{"formula": "Au8Zn2Mg", "sg": "C2/m", "case": "on the lattice of Au8Zn2Ga", "xc": "DFT (PBEsol)", "remark": "doubtful", "average nearest-neighbor distance [angstrom]": 2.717}
{"formula": "La2AuCdSi2", "sg": "P-6m2, No. 187", "case": "lattice fixed to that of La2AuZnSi2", "xc": "r2SCAN meta-GGA", "average nearest-neighbor distance [angstrom]": 2.728, "average of the 3 shortest interatomic distances from the Cd site [angstrom]": 2.469}
{"formula": "Ti2TaSn", "sg": "P42/mmc", "case": "+2% biaxial strain in the (001) plane, other dimensions held", "xc": "r2SCAN meta-GGA", "average nearest-neighbor distance [angstrom]": 2.731, "shortest Ta–neighbor distance in the first coordination shell [angstrom]": 2.645, "d_max from Ta to its first coordination shell [angstrom]": 3.262}
{"formula": "Hf2TlC", "sg": "P63/mmc, No. 194", "case": "ε = +3% along [0001], all other strain components zero", "xc": "r2SCAN meta-GGA", "average nearest-neighbor distance [angstrom]": 2.509, "shortest Hf–neighbor distance in the first coordination shell [angstrom]": 2.274, "d_max from Hf to its first coordination shell [angstrom]": 2.274}
{"formula": "V3Al2C2N3", "sg": "R3m, No. 160", "case": "-3% equibiaxial strain in (10-10), other strain components zero", "xc": "r2SCAN meta-GGA", "average nearest-neighbor distance [angstrom]": 1.986, "shortest C–neighbor distance in the first coordination shell [angstrom]": 1.980, "d_max from C to its first coordination shell [angstrom]": 2.047}
{"formula": "Fr2NaLiSe2", "sg": "P-4m2", "case": "on the lattice of Fr2NaLiTe2", "xc": "DFT (PBEsol)", "average nearest-neighbor distance [angstrom]": 3.201, "average of the 4 shortest interatomic distances from the Se site [angstrom]": 2.939}
{"formula": "Hf2Ge", "sg": "I4/mcm, No. 140", "case": "ε = +1.5% along [001], all other strain components zero", "xc": "r2SCAN meta-GGA", "average nearest-neighbor distance [angstrom]": 2.783, "shortest Ge–neighbor distance in the first coordination shell [angstrom]": 2.687, "d_max from Ge to its first coordination shell [angstrom]": 2.831}
{"formula": "AgH2OCl", "sg": "Pmma, No. 51", "case": "+2% equibiaxial strain in (001), other strain components zero", "xc": "r2SCAN meta-GGA", "average nearest-neighbor distance [angstrom]": 1.545, "shortest Cl–neighbor distance in the first coordination shell [angstrom]": 2.284, "d_max from Cl to its first coordination shell [angstrom]": 2.284}
{"formula": "Mg2ZrTiO6", "sg": "R3, No. 146", "case": "+2.4% equibiaxial strain in (11-20), other strain components zero", "xc": "r2SCAN meta-GGA", "average nearest-neighbor distance [angstrom]": 1.980, "shortest O–neighbor distance in the first coordination shell [angstrom]": 1.879, "d_max from O to its first coordination shell [angstrom]": 2.280}
{"formula": "HgB2C8N8", "sg": "P-3m1", "case": "on the lattice of ZnB2C8N8", "xc": "rev-vdW-DF2", "average nearest-neighbor distance [angstrom]": 1.265, "average of the 6 shortest interatomic distances from the Hg site [angstrom]": 2.347}
{"formula": "Cu2MnTiS4", "sg": "Fmm2", "case": "on the lattice of Cu2MnZrS4", "xc": "DFT (PBEsol)", "average nearest-neighbor distance [angstrom]": 2.318, "average of the 4 shortest interatomic distances from the Ti site [angstrom]": 2.309}
{"formula": "Al2GaSe3", "sg": "C2/m", "case": "on the lattice of Al2GaS3", "xc": "HSE06+D3", "average nearest-neighbor distance [angstrom]": 2.401, "average of the 3 shortest interatomic distances from the Se site [angstrom]": 2.414}
{"formula": "InCuAl2O4", "sg": "P-6m2", "case": "-2.25% uniaxial strain along [11-20], other dimensions held", "xc": "DFT (PBEsol)", "average nearest-neighbor distance [angstrom]": 1.926, "shortest Al–neighbor distance in the first coordination shell [angstrom]": 1.898, "d_max from Al to its first coordination shell [angstrom]": 1.927}
{"formula": "FeSn4", "sg": "P4/mcc", "case": "+1.5% biaxial strain in the (001) plane, other dimensions held", "xc": "DFT (PBEsol)", "average nearest-neighbor distance [angstrom]": 2.682, "shortest Sn–neighbor distance in the first coordination shell [angstrom]": 2.682, "d_max from Sn to its first coordination shell [angstrom]": 2.682}
{"formula": "Y3Lu3Ta2O14", "sg": "C2, No. 5", "case": "shear strain of +2.4% between the [010] and [001] directions", "xc": "r2SCAN meta-GGA", "average nearest-neighbor distance [angstrom]": 2.084, "shortest O–neighbor distance in the first coordination shell [angstrom]": 1.922, "d_max from O to its first coordination shell [angstrom]": 2.390}
{"formula": "NbMoCu3Al3", "sg": "Pmm2", "case": "+2.4% uniaxial strain along [001], other dimensions held", "xc": "r2SCAN meta-GGA", "average nearest-neighbor distance [angstrom]": 2.631, "shortest Al–neighbor distance in the first coordination shell [angstrom]": 2.538, "d_max from Al to its first coordination shell [angstrom]": 3.094}